Computed values

Task: estimate the r2SCAN+rVV10 result for the (405̄) facet of Na₄CuSc₂In₃ZrS₁₂ (space group No. 12).
Answer: E_surf 0.54 J m-2

Task: estimate the r2SCAN result for the (001) surface of TiFe5Si2 (space group P4/mmm).
Answer: E_surf 2.08 J m-2

Task: estimate the r2SCAN result for the (011̄1) facet of Sr₃AlHfTaO₉ (space group No. 158).
Answer: E_surf 1.37 J m-2

Q: What does r2SCAN+U+rVV10 give for the (001) facet of CuGeO₃ (copper metagermanate) (space group No. 12)?
A: The E_surf is 0.26 J m-2.

Task: estimate the r2SCAN result for the (421̄) facet of Li₂Ta₅Ru₃Ir₃Al₂Sn₃ (space group No. 5) (remark: may be polar).
Answer: E_surf 2.19 J m-2

Task: estimate the r2SCAN result for the (201̄) facet of Co₂Sn₁₃ (space group No. 2) (no spin).
Answer: E_surf 0.56 J m-2

Q: What does r2SCAN give for the (111) facet of Li₄Cu₂SbP (space group No. 31) (remark: perhaps lowered by a distortion)?
A: The E_surf is 0.50 J m-2.

Task: estimate the r2SCAN result for the (321) facet of NbIn₄ (space group No. 229).
Answer: E_surf 0.91 J m-2

Q: What does r2SCAN give for the (202̄1) facet of Ni₆Ge₂B (space group No. 189) (no spin)?
A: The E_surf is 1.86 J m-2.

Q: What does r2SCAN give for the (100) facet of GaZr₄P₂Te₄ (space group No. 51)?
A: The E_surf is 0.11 J m-2.

Task: estimate the r2SCAN result for the (110) facet of Sr₃Ru₄Sn₁₃ (space group No. 223).
Answer: E_surf 0.85 J m-2

Task: estimate the LDA result for the (145̄0) facet of MoTe (space group No. 176).
Answer: E_surf 0.05 J m-2

Task: estimate the r2SCAN result for the (100) facet of TaTc₂₄Sn₄ (space group No. 217).
Answer: E_surf 2.12 J m-2

Task: estimate the r2SCAN result for the (102) facet of Be₂BPN₄ (space group No. 82) (remark: may be polar).
Answer: E_surf 2.76 J m-2

Q: What does r2SCAN give for the (110) surface of MgZn4O5 (space group Pna21)?
A: The E_surf is 1.23 J m-2.

Task: estimate the PBEsol result for the (100) facet of cubic vanadium(IV) carbide.
Answer: E_surf 1.51 J m-2
Experiment gives VC (Fm-3m) a mean surface energy of 1.35 J/m².